DFT results

According to r2SCAN meta-GGA, Sr2PO4I in P2_1/c has an electron density-of-states effective mass of 0.42 m_0, an electron effective density of states (Nc) at 300 K of 6.8e+18 cm^-3, a spacing of the two lowest CBs of 0.80 eV, an effective mass (holes) of 1.7 m_0, a hole density-of-states effective mass of 4.0 m_0 and an effective density of states in the valence band at 300 K of 2e+20 cm^-3.